Calculated properties

1. W (Im-3m), Br trapped at a vacancy, Br next to 14 W: r²SCAN nearest Br–W separation 2.77 Å, distance from Br to the nearest ideal W lattice site (vacant) 0.00 Å